Calculated properties

| Formula | Space group | Functional | Work function [eV] |
|---|---|---|---|
| Fe4Mn(115) surface | Fmmm, #69 | r2SCAN | 4.65 |
| TlRh2Sc(331) surface | Fm-3m, #225 | r2SCAN | 3.85 |